When Bi-substituted 4H-SiC (P63mc, dopant concentration 3.8×10²⁰ cm⁻³, 0.781% of Si positions) (uncharged dopants in a regular array, each on a quasi-cubic site next to 4 carbon atoms, r2SCAN lattice as before doping, 3m symmetry at the dopant, SOC ignored) is calculated with LAK on r2SCAN geometries (remark: not checked against measurements; another form is close in energy, and other methods may prefer it), the computed average energy above Ev of the dopant-induced gap band in the majority-spin channel is 2.62 eV, the computed E_min − E_VBM for the majority-spin impurity band in the gap is 2.40 eV, the computed majority-spin in-gap impurity band maximum above the valence band edge is 2.73 eV, the majority-spin in-gap impurity band (IB) filling factor is 96 %, the fraction of the majority-spin in-gap impurity band localized on Bi is 31 % and the proportion of the impurity-induced majority-spin gap states on the bismuth atom's nearest neighbours is 40 %.

When fluorine-doped 2H-MoSe2 (P63/mmc) at a doping level of 3.2×10²⁰ atoms/cm³ (1% Se-site substitution) (bulk layered crystal, periodic neutral dopants, undoped r2SCAN+rVV10 lattice, site symmetry m, no SOC) is calculated with LAK on r2SCAN+rVV10 geometries (remark: not checked against measurements; another form is close in energy, and other methods may prefer it), the computed average energy above Ev of the dopant-induced gap band in the majority-spin channel is 0.25 eV, the computed E_min − E_VBM for the majority-spin impurity band in the gap is 0.25 eV, the computed majority-spin in-gap impurity band maximum above the valence band edge is 0.26 eV, the majority-spin in-gap impurity band (IB) filling factor is 100 %, the fraction of the majority-spin in-gap impurity band localized on F is 5 % and the proportion of the impurity-induced majority-spin gap states on the fluorine atom's nearest neighbours is 60 %.

When heavily oxygen-doped 3C-SiC (F-43m, doping concentration 1.5×10²¹ cm⁻³, 3.12% Si-site substitution) (neutral dopant superlattice, r2SCAN cell parameters of the undoped host, mm2 (C2v) symmetry at the dopant, SOC excluded) is calculated with HSE06 on r2SCAN geometries (remark: not checked against measurements), the computed average energy above Ev of the dopant-induced gap band in the majority-spin channel is 0.45 eV, the computed E_min − E_VBM for the majority-spin impurity band in the gap is 0.32 eV, the computed majority-spin in-gap impurity band maximum above the valence band edge is 0.55 eV, the majority-spin in-gap impurity band (IB) filling factor is 100 %, the fraction of the majority-spin in-gap impurity band localized on O is 20 % and the proportion of the impurity-induced majority-spin gap states on the oxygen atom's nearest neighbours is 44 %.

When W-substituted α-Ga2O3 (R-3c) ([W] = 2.6×10²¹ cm⁻³, 6.25% of Ga sites) (periodic dopants in charge state q = 0, undoped lattice parameters from r2SCAN, w/o SOC) is calculated with LAK on r2SCAN geometries (remark: not checked against measurements), the computed average energy above Ev of the dopant-induced gap band in the majority-spin channel is 3.58 eV, the computed E_min − E_VBM for the majority-spin impurity band in the gap is 3.51 eV, the computed majority-spin in-gap impurity band maximum above the valence band edge is 3.70 eV, the majority-spin in-gap impurity band (IB) filling factor is 100 %, the fraction of the majority-spin in-gap impurity band localized on W is 78 % and the proportion of the impurity-induced majority-spin gap states on the tungsten atom's nearest neighbours is 13 %.